Computed values

Compound  Case  Functional  Remark  ΔE$_{sub}$ of Co relative to the most stable Co state there [eV]  Energy of the Co_Cu–V_Cu pair relative to the most stable Co state there [eV]  E(Co interstitial or interstitialcy) − E(most stable Co state there) [eV]
Co diffusion along the coincidence interface of Cu(111) with Si-terminated 3C-SiC(111)  matched at 13:9 surface cells, rotated by 13.9°, SiC strained by -1.4% and -1.4%  DFT (r2SCAN)  this method missed its lab check; an idealized interface  0.00  0.97  1.73